## OH-terminated α-cristobalite SiO<sub>2</sub>(101) bearing 4.9 single Si–OH groups per square nanometer, Cl atom (in CHCl3MoO2; bonded to Mo; Cl-Mo 2.26 Å) of the adsorbed product of the step O-MoCl4* + HCOOH → O-MoCl3(O2CH)* + HCl (earlier: MoCl5 binds at O-H and loses Cl as HCl), surface coverage 0.61 nm⁻²
r2SCAN on r2SCAN+rVV10 geometries results
remark: the product may have lower forms
Bader effective charge of chlorine in the ground state: -0.43 e
atoms-in-molecules (AIM) charge on Cl with the core vacancy present and its charge counted: 0.13 e
increase in the adsorbate's Bader electron population with the core hole (an overestimate of the charge transfer): 0.18